Calculated properties

- SrAl2As2 (P63/mmc), temperature: 300, grain: 50: Boltzmann equation in PET-MAD, on a structure that the potential relaxed and DFT didn't directionally averaged lattice contribution to the thermal conductivity at 300 K (MLFF + BTE) 11.14 W/(m K), largest eigenvalue of the κ_l tensor at 300 K (MLIP + BTE) 12.78 W/(m K), lowest principal lattice thermal conductivity (LTC) at 300 K from a phonon BTE calculation with a machine learning potential (MLP) 7.87 W/(m K), ratio of maximum to minimum directional lattice thermal conductivity at 300 K from the Boltzmann transport equation with a machine learning interatomic potential 1.63, mean lattice contribution to the thermal conductivity at 300 K with all elements monoisotopic (Boltzmann equation, machine-learnt potential) 11.22 W/(m K), mean ratio of phonon linewidth to phonon frequency at 300 K from the Boltzmann equation with MLIP force constants 0.7 %
- CaZr2I4Cl2 (P-3m1), temperature: 300: Boltzmann equation in PET-MAD, on a structure that the potential relaxed and DFT didn't directionally averaged lattice contribution to the thermal conductivity at 300 K (MLFF + BTE) 6.04 W/(m K), largest eigenvalue of the κ_l tensor at 300 K (MLIP + BTE) 8.95 W/(m K), lowest principal lattice thermal conductivity (LTC) at 300 K from a phonon BTE calculation with a machine learning potential (MLP) 0.22 W/(m K), ratio of maximum to minimum directional lattice thermal conductivity at 300 K from the Boltzmann transport equation with a machine learning interatomic potential 39.98, mean lattice contribution to the thermal conductivity at 300 K with all elements monoisotopic (Boltzmann equation, machine-learnt potential) 6.10 W/(m K), mean ratio of phonon linewidth to phonon frequency at 300 K from the Boltzmann equation with MLIP force constants 1.4 %
- MgZr2I4Cl2 (P-3m1), temperature: 300: Boltzmann equation in PET-MAD, on a structure that the potential relaxed and DFT didn't directionally averaged lattice contribution to the thermal conductivity at 300 K (MLFF + BTE) 6.81 W/(m K), largest eigenvalue of the κ_l tensor at 300 K (MLIP + BTE) 10.07 W/(m K), lowest principal lattice thermal conductivity (LTC) at 300 K from a phonon BTE calculation with a machine learning potential (MLP) 0.30 W/(m K), ratio of maximum to minimum directional lattice thermal conductivity at 300 K from the Boltzmann transport equation with a machine learning interatomic potential 33.24, mean lattice contribution to the thermal conductivity at 300 K with all elements monoisotopic (Boltzmann equation, machine-learnt potential) 6.87 W/(m K), mean ratio of phonon linewidth to phonon frequency at 300 K from the Boltzmann equation with MLIP force constants 2.1 %
- Na4P2S6 (C2/m), temperature: 300: Boltzmann equation in PET-OMAD (on a structure that the potential relaxed and DFT didn't) directionally averaged lattice contribution to the thermal conductivity at 300 K (MLFF + BTE) 0.90 W/(m K), largest eigenvalue of the κ_l tensor at 300 K (MLIP + BTE) 1.10 W/(m K), lowest principal lattice thermal conductivity (LTC) at 300 K from a phonon BTE calculation with a machine learning potential (MLP) 0.70 W/(m K), ratio of maximum to minimum directional lattice thermal conductivity at 300 K from the Boltzmann transport equation with a machine learning interatomic potential 1.54, mean lattice contribution to the thermal conductivity at 300 K with all elements monoisotopic (Boltzmann equation, machine-learnt potential) 0.90 W/(m K), mean ratio of phonon linewidth to phonon frequency at 300 K from the Boltzmann equation with MLIP force constants 5.9 %
- RuTe2 (Pa-3), temperature: 300: Boltzmann equation in PET-MAD, on a structure that the potential relaxed and DFT didn't directionally averaged lattice contribution to the thermal conductivity at 300 K (MLFF + BTE) 13.74 W/(m K), largest eigenvalue of the κ_l tensor at 300 K (MLIP + BTE) 13.74 W/(m K), lowest principal lattice thermal conductivity (LTC) at 300 K from a phonon BTE calculation with a machine learning potential (MLP) 13.74 W/(m K), ratio of maximum to minimum directional lattice thermal conductivity at 300 K from the Boltzmann transport equation with a machine learning interatomic potential 1.00, mean lattice contribution to the thermal conductivity at 300 K with all elements monoisotopic (Boltzmann equation, machine-learnt potential) 15.16 W/(m K), mean ratio of phonon linewidth to phonon frequency at 300 K from the Boltzmann equation with MLIP force constants 0.3 %
- TlSc2Ga3O9 (P6_3cm), temperature: 300: Boltzmann equation in PET-MAD, on a structure that the potential relaxed and DFT didn't directionally averaged lattice contribution to the thermal conductivity at 300 K (MLFF + BTE) 6.00 W/(m K), mean lattice contribution to the thermal conductivity at 300 K with all elements monoisotopic (Boltzmann equation, machine-learnt potential) 6.08 W/(m K), mean ratio of phonon linewidth to phonon frequency at 300 K from the Boltzmann equation with MLIP force constants 2.7 %, κ_C/(κ_P + κ_C) at 300 K (phonon BTE, ML potential) 9 %, Γ_4ph/Γ_total of heat-carrying modes (300 K, BTE, ML potential) 8 %, phonon mean-free-path at a normalised accumulated thermal conductivity of 0.5 at 300 K (Peierls–Boltzmann equation, ML interatomic potential) 52.9 nm
- RuP2S2 (Cmce), temperature: 300: Boltzmann equation in PET-MAD, on a structure that the potential relaxed and DFT didn't directionally averaged lattice contribution to the thermal conductivity at 300 K (MLFF + BTE) 21.42 W/(m K), largest eigenvalue of the κ_l tensor at 300 K (MLIP + BTE) 25.55 W/(m K), lowest principal lattice thermal conductivity (LTC) at 300 K from a phonon BTE calculation with a machine learning potential (MLP) 15.92 W/(m K), ratio of maximum to minimum directional lattice thermal conductivity at 300 K from the Boltzmann transport equation with a machine learning interatomic potential 1.60, mean lattice contribution to the thermal conductivity at 300 K with all elements monoisotopic (Boltzmann equation, machine-learnt potential) 22.12 W/(m K), mean ratio of phonon linewidth to phonon frequency at 300 K from the Boltzmann equation with MLIP force constants 0.6 %
- Cd2Pt3O8 (C2/m), temperature: 300: Boltzmann equation in PET-MAD, on a structure that the potential relaxed and DFT didn't directionally averaged lattice contribution to the thermal conductivity at 300 K (MLFF + BTE) 11.47 W/(m K), largest eigenvalue of the κ_l tensor at 300 K (MLIP + BTE) 14.70 W/(m K), lowest principal lattice thermal conductivity (LTC) at 300 K from a phonon BTE calculation with a machine learning potential (MLP) 5.84 W/(m K), ratio of maximum to minimum directional lattice thermal conductivity at 300 K from the Boltzmann transport equation with a machine learning interatomic potential 2.52, mean lattice contribution to the thermal conductivity at 300 K with all elements monoisotopic (Boltzmann equation, machine-learnt potential) 11.60 W/(m K), mean ratio of phonon linewidth to phonon frequency at 300 K from the Boltzmann equation with MLIP force constants 1.0 %
- KLaSe2 (R-3m), temperature: 300: Boltzmann equation in PET-MAD, on a structure that the potential relaxed and DFT didn't directionally averaged lattice contribution to the thermal conductivity at 300 K (MLFF + BTE) 3.52 W/(m K), largest eigenvalue of the κ_l tensor at 300 K (MLIP + BTE) 4.53 W/(m K), lowest principal lattice thermal conductivity (LTC) at 300 K from a phonon BTE calculation with a machine learning potential (MLP) 1.49 W/(m K), ratio of maximum to minimum directional lattice thermal conductivity at 300 K from the Boltzmann transport equation with a machine learning interatomic potential 3.03, mean lattice contribution to the thermal conductivity at 300 K with all elements monoisotopic (Boltzmann equation, machine-learnt potential) 3.58 W/(m K), mean ratio of phonon linewidth to phonon frequency at 300 K from the Boltzmann equation with MLIP force constants 1.4 %
- AgCa2TcO6 (P2_1/c), temperature: 300: Boltzmann equation in PET-MAD, on a structure that the potential relaxed and DFT didn't directionally averaged lattice contribution to the thermal conductivity at 300 K (MLFF + BTE) 1.64 W/(m K), largest eigenvalue of the κ_l tensor at 300 K (MLIP + BTE) 1.78 W/(m K), lowest principal lattice thermal conductivity (LTC) at 300 K from a phonon BTE calculation with a machine learning potential (MLP) 1.48 W/(m K), ratio of maximum to minimum directional lattice thermal conductivity at 300 K from the Boltzmann transport equation with a machine learning interatomic potential 1.20, mean lattice contribution to the thermal conductivity at 300 K with all elements monoisotopic (Boltzmann equation, machine-learnt potential) 1.64 W/(m K), mean ratio of phonon linewidth to phonon frequency at 300 K from the Boltzmann equation with MLIP force constants 5.9 %
- RbNi2CoO6 (P-31m), temperature: 300: Boltzmann equation in PET-MAD, on a structure that the potential relaxed and DFT didn't directionally averaged lattice contribution to the thermal conductivity at 300 K (MLFF + BTE) 37.94 W/(m K), largest eigenvalue of the κ_l tensor at 300 K (MLIP + BTE) 56.17 W/(m K), lowest principal lattice thermal conductivity (LTC) at 300 K from a phonon BTE calculation with a machine learning potential (MLP) 1.48 W/(m K), ratio of maximum to minimum directional lattice thermal conductivity at 300 K from the Boltzmann transport equation with a machine learning interatomic potential 37.91, mean lattice contribution to the thermal conductivity at 300 K with all elements monoisotopic (Boltzmann equation, machine-learnt potential) 41.50 W/(m K), mean ratio of phonon linewidth to phonon frequency at 300 K from the Boltzmann equation with MLIP force constants 0.6 %
- MgO2 (Pnnm), temperature: 300: Boltzmann equation in PET-MAD, on a structure that the potential relaxed and DFT didn't directionally averaged lattice contribution to the thermal conductivity at 300 K (MLFF + BTE) 40.00 W/(m K), largest eigenvalue of the κ_l tensor at 300 K (MLIP + BTE) 53.42 W/(m K), lowest principal lattice thermal conductivity (LTC) at 300 K from a phonon BTE calculation with a machine learning potential (MLP) 32.22 W/(m K), ratio of maximum to minimum directional lattice thermal conductivity at 300 K from the Boltzmann transport equation with a machine learning interatomic potential 1.66, mean lattice contribution to the thermal conductivity at 300 K with all elements monoisotopic (Boltzmann equation, machine-learnt potential) 42.09 W/(m K), mean ratio of phonon linewidth to phonon frequency at 300 K from the Boltzmann equation with MLIP force constants 0.8 %
- RbBaBi (Pnma), temperature: 300: Boltzmann equation in PET-MAD, on a structure that the potential relaxed and DFT didn't directionally averaged lattice contribution to the thermal conductivity at 300 K (MLFF + BTE) 0.70 W/(m K), largest eigenvalue of the κ_l tensor at 300 K (MLIP + BTE) 0.79 W/(m K), lowest principal lattice thermal conductivity (LTC) at 300 K from a phonon BTE calculation with a machine learning potential (MLP) 0.56 W/(m K), ratio of maximum to minimum directional lattice thermal conductivity at 300 K from the Boltzmann transport equation with a machine learning interatomic potential 1.42, mean lattice contribution to the thermal conductivity at 300 K with all elements monoisotopic (Boltzmann equation, machine-learnt potential) 0.70 W/(m K), mean ratio of phonon linewidth to phonon frequency at 300 K from the Boltzmann equation with MLIP force constants 2.0 %
- In2Se3 (C2/m), temperature: 300: Boltzmann equation in PET-MAD, on a structure that the potential relaxed and DFT didn't directionally averaged lattice contribution to the thermal conductivity at 300 K (MLFF + BTE) 1.07 W/(m K), largest eigenvalue of the κ_l tensor at 300 K (MLIP + BTE) 1.20 W/(m K), lowest principal lattice thermal conductivity (LTC) at 300 K from a phonon BTE calculation with a machine learning potential (MLP) 0.95 W/(m K), ratio of maximum to minimum directional lattice thermal conductivity at 300 K from the Boltzmann transport equation with a machine learning interatomic potential 1.27, mean lattice contribution to the thermal conductivity at 300 K with all elements monoisotopic (Boltzmann equation, machine-learnt potential) 1.07 W/(m K), mean ratio of phonon linewidth to phonon frequency at 300 K from the Boltzmann equation with MLIP force constants 4.6 %; vs experiment: In2Se3 (α1, hexagonal): thermal conductivity = 1.05 W/(m K) (300 K, lattice part)
- InGaO3 (R3c), temperature: 300: Boltzmann equation in PET-OMAD, on a structure that the potential relaxed and DFT didn't directionally averaged lattice contribution to the thermal conductivity at 300 K (MLFF + BTE) 9.63 W/(m K), largest eigenvalue of the κ_l tensor at 300 K (MLIP + BTE) 9.72 W/(m K), lowest principal lattice thermal conductivity (LTC) at 300 K from a phonon BTE calculation with a machine learning potential (MLP) 9.59 W/(m K), ratio of maximum to minimum directional lattice thermal conductivity at 300 K from the Boltzmann transport equation with a machine learning interatomic potential 1.01, mean lattice contribution to the thermal conductivity at 300 K with all elements monoisotopic (Boltzmann equation, machine-learnt potential) 9.66 W/(m K), mean ratio of phonon linewidth to phonon frequency at 300 K from the Boltzmann equation with MLIP force constants 2.3 %
- Rb2UO4 (Pbam), temperature: 300: Boltzmann equation in PET-OMat, on a structure that the potential relaxed and DFT didn't directionally averaged lattice contribution to the thermal conductivity at 300 K (MLFF + BTE) 2.76 W/(m K), largest eigenvalue of the κ_l tensor at 300 K (MLIP + BTE) 5.81 W/(m K), lowest principal lattice thermal conductivity (LTC) at 300 K from a phonon BTE calculation with a machine learning potential (MLP) 1.19 W/(m K), ratio of maximum to minimum directional lattice thermal conductivity at 300 K from the Boltzmann transport equation with a machine learning interatomic potential 4.86, mean lattice contribution to the thermal conductivity at 300 K with all elements monoisotopic (Boltzmann equation, machine-learnt potential) 2.77 W/(m K), mean ratio of phonon linewidth to phonon frequency at 300 K from the Boltzmann equation with MLIP force constants 3.4 %
- colquiriite-type LiCaGaF6, temperature: 300: Boltzmann equation in PET-MAD, on a structure that the potential relaxed and DFT didn't directionally averaged lattice contribution to the thermal conductivity at 300 K (MLFF + BTE) 4.14 W/(m K), largest eigenvalue of the κ_l tensor at 300 K (MLIP + BTE) 4.33 W/(m K), lowest principal lattice thermal conductivity (LTC) at 300 K from a phonon BTE calculation with a machine learning potential (MLP) 3.78 W/(m K), ratio of maximum to minimum directional lattice thermal conductivity at 300 K from the Boltzmann transport equation with a machine learning interatomic potential 1.15, mean lattice contribution to the thermal conductivity at 300 K with all elements monoisotopic (Boltzmann equation, machine-learnt potential) 4.15 W/(m K), mean ratio of phonon linewidth to phonon frequency at 300 K from the Boltzmann equation with MLIP force constants 3.8 %
- SrZnF4 (I41/a), temperature: 300: Boltzmann equation in PET-MAD, on a structure that the potential relaxed and DFT didn't directionally averaged lattice contribution to the thermal conductivity at 300 K (MLFF + BTE) 1.45 W/(m K), largest eigenvalue of the κ_l tensor at 300 K (MLIP + BTE) 1.58 W/(m K), lowest principal lattice thermal conductivity (LTC) at 300 K from a phonon BTE calculation with a machine learning potential (MLP) 1.18 W/(m K), ratio of maximum to minimum directional lattice thermal conductivity at 300 K from the Boltzmann transport equation with a machine learning interatomic potential 1.33, mean lattice contribution to the thermal conductivity at 300 K with all elements monoisotopic (Boltzmann equation, machine-learnt potential) 1.45 W/(m K), mean ratio of phonon linewidth to phonon frequency at 300 K from the Boltzmann equation with MLIP force constants 7.4 %
- cubic BaCl2 (Fm-3m), temperature: 300: Boltzmann equation in PET-MAD, on a structure that the potential relaxed and DFT didn't directionally averaged lattice contribution to the thermal conductivity at 300 K (MLFF + BTE) 3.30 W/(m K), largest eigenvalue of the κ_l tensor at 300 K (MLIP + BTE) 3.30 W/(m K), lowest principal lattice thermal conductivity (LTC) at 300 K from a phonon BTE calculation with a machine learning potential (MLP) 3.30 W/(m K), ratio of maximum to minimum directional lattice thermal conductivity at 300 K from the Boltzmann transport equation with a machine learning interatomic potential 1.00, mean lattice contribution to the thermal conductivity at 300 K with all elements monoisotopic (Boltzmann equation, machine-learnt potential) 3.33 W/(m K), mean ratio of phonon linewidth to phonon frequency at 300 K from the Boltzmann equation with MLIP force constants 3.2 %
- CsZnSb (P2_1/c), temperature: 300: Boltzmann equation in PET-MAD, on a structure that the potential relaxed and DFT didn't directionally averaged lattice contribution to the thermal conductivity at 300 K (MLFF + BTE) 0.80 W/(m K), largest eigenvalue of the κ_l tensor at 300 K (MLIP + BTE) 1.12 W/(m K), lowest principal lattice thermal conductivity (LTC) at 300 K from a phonon BTE calculation with a machine learning potential (MLP) 0.58 W/(m K), ratio of maximum to minimum directional lattice thermal conductivity at 300 K from the Boltzmann transport equation with a machine learning interatomic potential 1.92, mean lattice contribution to the thermal conductivity at 300 K with all elements monoisotopic (Boltzmann equation, machine-learnt potential) 0.81 W/(m K), mean ratio of phonon linewidth to phonon frequency at 300 K from the Boltzmann equation with MLIP force constants 2.4 %
- HgZrAs2O8 (I-4), temperature: 300: Boltzmann equation in PET-MAD (on a structure that the potential relaxed and DFT didn't) directionally averaged lattice contribution to the thermal conductivity at 300 K (MLFF + BTE) 4.80 W/(m K), largest eigenvalue of the κ_l tensor at 300 K (MLIP + BTE) 5.70 W/(m K), lowest principal lattice thermal conductivity (LTC) at 300 K from a phonon BTE calculation with a machine learning potential (MLP) 2.90 W/(m K), ratio of maximum to minimum directional lattice thermal conductivity at 300 K from the Boltzmann transport equation with a machine learning interatomic potential 1.95, mean lattice contribution to the thermal conductivity at 300 K with all elements monoisotopic (Boltzmann equation, machine-learnt potential) 4.80 W/(m K), mean ratio of phonon linewidth to phonon frequency at 300 K from the Boltzmann equation with MLIP force constants 1.5 %
- LiCdScF6 (P-31c), temperature: 300: Boltzmann equation in PET-MAD, on a structure that the potential relaxed and DFT didn't directionally averaged lattice contribution to the thermal conductivity at 300 K (MLFF + BTE) 2.46 W/(m K), largest eigenvalue of the κ_l tensor at 300 K (MLIP + BTE) 3.08 W/(m K), lowest principal lattice thermal conductivity (LTC) at 300 K from a phonon BTE calculation with a machine learning potential (MLP) 2.15 W/(m K), ratio of maximum to minimum directional lattice thermal conductivity at 300 K from the Boltzmann transport equation with a machine learning interatomic potential 1.43, mean lattice contribution to the thermal conductivity at 300 K with all elements monoisotopic (Boltzmann equation, machine-learnt potential) 2.47 W/(m K), mean ratio of phonon linewidth to phonon frequency at 300 K from the Boltzmann equation with MLIP force constants 5.6 %
- Sc2TeS2 (Immm), temperature: 300: Boltzmann equation in PET-OMAD (on a structure that the potential relaxed and DFT didn't) directionally averaged lattice contribution to the thermal conductivity at 300 K (MLFF + BTE) 5.80 W/(m K), largest eigenvalue of the κ_l tensor at 300 K (MLIP + BTE) 6.70 W/(m K), lowest principal lattice thermal conductivity (LTC) at 300 K from a phonon BTE calculation with a machine learning potential (MLP) 4.60 W/(m K), ratio of maximum to minimum directional lattice thermal conductivity at 300 K from the Boltzmann transport equation with a machine learning interatomic potential 1.45, mean lattice contribution to the thermal conductivity at 300 K with all elements monoisotopic (Boltzmann equation, machine-learnt potential) 5.80 W/(m K), mean ratio of phonon linewidth to phonon frequency at 300 K from the Boltzmann equation with MLIP force constants 3.1 %
- KBa4BiP2 (I4/mcm), temperature: 300: Boltzmann equation in PET-MAD, on a structure that the potential relaxed and DFT didn't directionally averaged lattice contribution to the thermal conductivity at 300 K (MLFF + BTE) 1.13 W/(m K), largest eigenvalue of the κ_l tensor at 300 K (MLIP + BTE) 1.27 W/(m K), lowest principal lattice thermal conductivity (LTC) at 300 K from a phonon BTE calculation with a machine learning potential (MLP) 0.84 W/(m K), ratio of maximum to minimum directional lattice thermal conductivity at 300 K from the Boltzmann transport equation with a machine learning interatomic potential 1.51, mean lattice contribution to the thermal conductivity at 300 K with all elements monoisotopic (Boltzmann equation, machine-learnt potential) 1.13 W/(m K), mean ratio of phonon linewidth to phonon frequency at 300 K from the Boltzmann equation with MLIP force constants 2.5 %